DFT (r2SCAN) run on LiSbO3 in R-3c, (11-20) surface, 7.8 Å film finished: calculated bandgap energy = 1.7 eV